Calculated properties

r²SCAN predicts that cubic In₃Pt₄Zr₄Te (No. 215) has a formation energy of -0.98 eV/atom. r2SCAN+U+rVV10 predicts that Mo9O23F8 (P1) has a computed band gap of 1.12 eV.